formula	system	functional	isotropic part of the nitrogen-14 hyperfine tensor [MHz]	¹⁴N anisotropic hyperfine constant b (A∥ = a + 2b) [MHz]	¹⁴N NQCC [MHz]	quadrupole asymmetry parameter	net unpaired spin inside the atomic Voronoi polyhedron [electrons]	s-projected spin magnetization within the atom's PAW sphere [electrons]
AlN (aluminum nitride)	(Y(Al) + V(Al)) complex, charge 0, spin 3/2, about Cs symmetry, nucleus: N with 3 Al at 1.87 to 1.89 Å, with the most spin, mean of 2 alike	HSE06	9.63	12.3	5.43	0.02	0.823	0.021